DFT results

Q: What does HSE06@PBE give for InGaAlN3 (P3m1) (+1.5% biaxial strain in the (0001) plane)?
A: The computed electronic band gap is 1.89 eV.

Task: estimate the r2SCAN+rVV10 result for CdS6Sn5 (Pm) (-1.5% biaxial strain in the (010) plane).
Answer: computed electronic band gap 0.78 eV

Task: estimate the DFT (r2SCAN) result for Ge2PbSe3 (P-3m1) (-0.8% biaxial strain in the (0001) plane) (remark: doubtful: so small a gap may close between the k-points).
Answer: computed electronic band gap 0.10 eV

Q: What does GFN1-xTB (tight binding) give for MoSe8W3 (Imm2) (-1% biaxial strain in the (010) plane)?
A: The computed electronic band gap is 1.42 eV.